Ta4WC5 [I4/mmm], (110) surface, 8.8 Å film
functional: GGA-PBEsol
electronic density of states near the Fermi level (within about 0.2 eV): 0.410 states/eV per atom

Sc2SbTe [P4/mmm]
functional: HSE
electronic density of states near the Fermi level (within about 0.2 eV): 0.397 states/eV per atom
Fermi velocity averaged over the Fermi surface: 6.648 10⁵ m/s

tetragonal Nb2RuTa2 [#139]
functional: LDA
electronic density of states near the Fermi level (within about 0.2 eV): 0.630 states/eV per atom

tetragonal CuPt2Y [#139], (100) surface plane, t_film = 10.2 Å
functional: r2SCAN+SOC
remark: doubtful
electronic density of states near the Fermi level (within about 0.2 eV): 0.446 states/eV per atom

tetragonal La8Zn [#139], (110) surface plane, t_film = 7.5 Å
functional: HSEsol
electronic density of states near the Fermi level (within about 0.2 eV): 1.002 states/eV per atom

orthorhombic CaCu2Ga4Y [#38], (110) surface plane, t_film = 7.1 Å
functional: HSE
remark: doubtful
electronic density of states near the Fermi level (within about 0.2 eV): 0.247 states/eV per atom

rhombohedral CMgTi2 [#166]
functional: HSE
electronic density of states near the Fermi level (within about 0.2 eV): 0.394 states/eV per atom
Fermi velocity averaged over the Fermi surface: 3.708 10⁵ m/s

Ca2Mg4Zn, (0001)-oriented slab, ~15 Å thick, indexed on the ordered crystal's axes, outermost Mg replaced by Cd
functional: GGA-PBEsol
electronic density of states near the Fermi level (within about 0.2 eV): 0.662 states/eV per atom